Simulation summary

## ordered ZrSi0.5Ge0.5 [#31], under biaxial strain of -3% in the (001) plane
AM05 results
calculated E_gap: 0.00 eV

## GaIn3S2Te2 [#156], (0001) plane strained biaxially by +1.5%, remaining dimensions unchanged
PBE+D3 results
calculated direct gap E_g,dir: 0.487 eV

## Ba3CaOSb2 [#123]
PBEsol results
remark: doubtful
electronic density of states near the Fermi level (within about 0.2 eV): 0.158 states/eV per atom

## ordered Hf0.5Zr0.5O2 [#88], under biaxial strain of +2% in the (001) plane
r2SCAN results
lattice strain Δd/d_0 of the (001) planes: -0.750 %

## GaInO3 [#8], uniaxially strained by -2.4% along [010]
PBE results
harmonic mean of the directional hole effective masses: 3.884 m₀
E_strain: 4.213 meV per atom
tension-positive uniaxial stress: -4.515 GPa

## SrLa2P2Cl2 [Cc], -1% biaxial strain in the (001) plane
HSE06@PBE results
calculated direct gap E_g,dir: 1.891 eV

## CGe3Sn4 [#38]
PBE results
ΔE_f: 0.41 eV atom⁻¹

## O5VW [#107]
PBE results
density: 4.419 g/cm3
mean nearest-neighbour (NN) spacing: 1.835 angstrom
unit cell dimension a: 5.129 angstrom
lattice parameter c: 8.994 angstrom
⟨d⟩ from the V site to its 5 NNs: 1.843 angstrom